| crystal | symmetry | system | theory | result |
|---|---|---|---|---|
| Zn13Rh | #12 | - | vdW-DF-cx | N(E) within ~0.4 eV of E_F 0.207 states/eV per atom |
| Ga2Ni3Mn | #164 | magnetic configuration: parallel | AM05 | N(E) within ~0.4 eV of E_F 0.621 states/eV per atom; spin polarization near E_F -22.83 %; maximum spin magnetic moment on a single atom 3.230 μB |